{"compound": "spinel Cu₂GeO₄", "system": "(112)-oriented surface, a half layer of O termination above a half layer of Cu, a half layer of O and O", "method": "r2SCAN meta-GGA", "filled surface states above valence top [eV]": 0.19, "empty surface states below conduction bottom [eV]": 0.90, "tensile surface stress averaged over directions [N/m]": -0.3}
{"compound": "Al₁₀Ru₂Gd", "space_group": "Cmcm, no. 63", "system": "(110)-oriented surface, 2 Al (out of 3 Al) termination above 2 Al and, on the other side, Al (out of 3 Al) termination above 2 Al", "method": "r2SCAN meta-GGA", "mean surface energy [J/m²]": 1.69, "mean tensile surface stress averaged over directions [N/m]": 2.0}
{"compound": "SnNiTe", "space_group": "Pmn2₁, no. 31", "system": "(011)-oriented surface, Sn termination above 2 Ni", "method": "r2SCAN meta-GGA", "work function [eV]": 4.51}
{"compound": "SrSe2O5", "space_group": "P-1", "system": "(001) surface, ending in O over Se", "method": "r2SCAN meta-GGA", "outer atoms move out from slab middle (O) [Å]": -0.29}
{"compound": "ThSiSe", "space_group": "I4/mmm", "system": "(103) surface, ending in Si over Se and, on the other side, ending in Se over Th", "method": "r2SCAN meta-GGA", "mean surface energy [J/m²]": 1.16, "mean tensile surface stress averaged over directions [N/m]": 1.5}
{"compound": "SnGa₂MgN₄", "space_group": "I-42m, no. 121", "system": "N vacancy (v_N) diffusion, ion charge: -3, path: the easiest that leads in all three directions", "method": "r2SCAN on a learned potential's paths", "migration barrier in all three directions [eV]": 2.57}
{"compound": "spinel ZnFe2O4", "space_group": "Fd-3m", "system": "neutral Zn vacancy, Zn-rich", "method": "r2SCAN+U", "formation energy [eV]": 5.79}
{"compound": "1T-ZrSe₂", "system": "Zr self-interstitial", "method": "HSE06 hybrid DFT", "remark": "further charges may be stable", "transition level above valence band (+1/0) [eV]": 0.96, "transition level below conduction band (+1/0) [eV]": 0.00}